Simulation summary

[r2SCAN] monoclinic GaO12Ru2Sr6 (C2/m, #12) (remark: may be too low, without LO-TO splitting): high-frequency edge of the phonon DOS = 773 cm⁻¹
[r2SCAN] orthorhombic IrO7Pr3 (Cmcm, #63) (remark: has imaginary modes; without LO-TO splitting): maximum zone-center phonon frequency (no LO-TO splitting) = 668 cm⁻¹
[HSE06 with spin–orbit coupling] LaY2TaO7 (Cmcm), holes: thermoelectric power (TEP) at 600 K with doping of 1e+18 per cubic centimetre = 673 μV/K, thermoelectric power (TEP) at 600 K with doping of 1e+19 per cubic centimetre = 475 μV/K, thermoelectric power (TEP) at 600 K with doping of 1e+20 per cubic centimetre = 281 μV/K, thermoelectric power (TEP) at 600 K with doping of 1e+21 per cubic centimetre = 118 μV/K
[r2SCAN with spin–orbit coupling] monoclinic ordered AgTe0.5Se0.5 (Cm, #8), n-type carriers (remark: The undoped crystal's own electrons and holes change the coefficient by 10 μV/K or more up to 10²¹ per cm³ at 300 K, up to 10²¹ at 600 K and up to 10²¹ at 900 K, and the second set's often at heavier doping and lower temperature too. Those values hang on the overlap, and on giving electrons and holes the same relaxation time. r2SCAN can close a real gap. HSE06 gives these bands no gap): thermoelectric power (TEP) at 900 K with doping of 1e+18 per cubic centimetre = -26 μV/K, thermoelectric power (TEP) at 900 K with doping of 1e+19 per cubic centimetre = -26 μV/K, thermoelectric power (TEP) at 900 K with doping of 1e+20 per cubic centimetre = -27 μV/K, thermoelectric power (TEP) at 900 K with doping of 1e+21 per cubic centimetre = -33 μV/K